DFT results

## amorphous SiO2 with 4.1 OH per nm², H2O adsorbed on a full inhibitor layer of 1,2,4-triazole (bound by triazole + OH* → C2H2N3* + H2O; 3.4 per nm²), 1.45 nm² cell
transition-state theory on HSE06-D3(BJ)//r2SCAN+rVV10 results
remark: r2SCAN+rVV10 missed its lab check on layers' densities and losses; one patch of a glass that a learned potential made; the slab has a lower form
Arrhenius activation energy of molecular desorption (250 °C): 0.48 eV
log10 of the rate constant of molecular desorption in s⁻¹ (150 °C): 11.4
log10 of the rate constant of molecular desorption in s⁻¹ (250 °C): 12.5